Crystal & Case & Method & Remark & Result \\
\hline
hydroxylated α-cristobalite SiO$_{2}$(101) surface with a single-silanol density of 4.9 OH/nm² & etch step (*O)3Si(OH) + COF2(g) → (*O)3SiF + COF(OH)(g) (COF2 replacing OH), surface area of 1.63 nm² per cell & transition-state theory on ωB97M-V//r2SCAN+rVV10 with a CCSD(T) cluster correction & r2SCAN+rVV10 missed its lab check on barriers & log10 of the rate of crossing the barrier in s⁻¹ (from the gas at 1 Torr, per free site, 25 °C) -17.5; log10 of the rate of crossing the barrier in s⁻¹ (from the gas at 1 Torr, per free site, 250 °C) -10.1; log10 of the rate of crossing the barrier in s⁻¹ (from the gas at 1 Torr, per free site, 600 °C) -5.9; log10 of the rate constant of crossing the barrier in s⁻¹ (from the adsorbed state, 25 °C) -12.7; log10 of the rate constant of crossing the barrier in s⁻¹ (from the adsorbed state, 250 °C) -2.6; log10 of the rate constant of crossing the barrier in s⁻¹ (from the adsorbed state, 600 °C) 2.7 \\
clean Si(001)-2×1, strained by −3.0% in its plane & reaction PH3(g) → PH2* + H* (dissociative adsorption) at the two atoms of one dimer (bare Si and bare Si), 2.22 nm² cell & transition-state theory on HSE06-D3(BJ)//r2SCAN+rVV10 & r2SCAN+rVV10 missed its lab check on barriers & log10 of the rate of crossing the barrier in s⁻¹ (from the gas at 1 Torr, per free site, 1000 °C) 4.6; log10 of the rate constant of crossing the barrier in s⁻¹ (from the adsorbed state, 400 °C) 6.5; log10 of the rate constant of crossing the barrier in s⁻¹ (from the adsorbed state, 600 °C) 7.9; log10 of the rate constant of crossing the barrier in s⁻¹ (from the adsorbed state, 800 °C) 8.8; log10 of the rate constant of crossing the barrier in s⁻¹ (from the adsorbed state, 1000 °C) 9.4 \\